- AlGaZn2Ce (space group Imm2): HSE06 hybrid DFT theoretical bandgap energy 0.00 eV
- Mo3C (space group Immm): GGA-PBEsol theoretical bandgap energy 0.00 eV
- cubic Hf3N4: HSE06 hybrid DFT theoretical bandgap energy 1.95 eV [observed: band gap 1.8 eV (cubic Th3P4 type, nearly direct; spectroscopy combined with theory, soft X-ray spectroscopy)]
- InSbGeTe4 (space group R3m), -1% isotropic strain within the (0001) plane: HSEsol+SOC theoretical bandgap energy 0.18 eV
- RbMgAuS2 (space group Cmme): evGW0@r²SCAN theoretical bandgap energy 3.54 eV
- 1T-TaSe2 (space group P-3m1), -0.8% uniaxial strain parallel to [11-20]: HSE06+D3(BJ) theoretical bandgap energy 0.00 eV [observed: unstrained TaSe2 (phase not stated): band gap 0 eV (a metal, no gap)]
- Zn3CdMgO5 (space group Imm2): HISS theoretical bandgap energy 3.11 eV
- 4H-ZnS, at 5 gigapascals: GLLB-SC theoretical bandgap energy 4.01 eV [observed: ZnS (4H, P63mc) at ambient pressure: band gap 3.85 eV]
- Sr3SeTe2 (space group Immm): r²SCAN+D3(BJ) theoretical bandgap energy 2.20 eV
- Be3Cd3Se5Te (space group P3m1): GW (G0W0 from HSE06) theoretical bandgap energy 2.37 eV
- AlCo2Mn (space group Fm-3m), +2.4% isotropic strain within the (111) plane: PBEsol+DMFT theoretical bandgap energy 0.00 eV
- SnPt2Ba2SbGe4 (space group Amm2): HSE12s+SOC theoretical bandgap energy 0.00 eV
- bcc V, -0.75% uniaxial strain parallel to [111]: HSE06 hybrid DFT theoretical bandgap energy 0.00 eV [observed: unstrained V (Im-3m): band gap 0 eV (a metal, no gap)]
- Bi2Sb4O8S (space group P-1): optB88-vdW theoretical bandgap energy 2.03 eV
- ZrSe2 (space group R-3m): SCAN theoretical bandgap energy 0.62 eV [observed: ZrSe2 (1T, P-3m1): band gap 1.1 eV]
- Bi2Au3KRb2 (space group R-3m): HSE12s theoretical bandgap energy 1.45 eV
- AuAg3Ca2 (space group R-3m), same cell size and shape as Ca2Pd3Au: HSE06 hybrid DFT theoretical bandgap energy 0.00 eV
- BiSbTe5 (space group Cm): HSE06+D3(BJ) theoretical bandgap energy 0.69 eV
- Lu2Ba3S6 (space group I4/mmm): RS-DDH+SOC theoretical bandgap energy 2.84 eV
- Y2Ba2O5 (space group C2/m), -3% uniaxial strain parallel to [100]: ωB97X theoretical bandgap energy 9.13 eV
- SnO (space group Pmn21), under +0.75% shear between [100] and [010]: DFT-LDA theoretical bandgap energy 1.22 eV [observed: unstrained SnO (P4/nmm): band gap 0.7 eV]
- half-Heusler IrNbGe (space group F-43m), +3% uniaxial strain parallel to [111]: GGA-PBEsol theoretical bandgap energy 0.48 eV
- CrHf2N3 (space group Immm), +0.75% isotropic strain within the (001) plane: GGA-PBEsol theoretical bandgap energy 0.00 eV
- Al2Cs2P2S (space group C2/m): EV93 theoretical bandgap energy 2.18 eV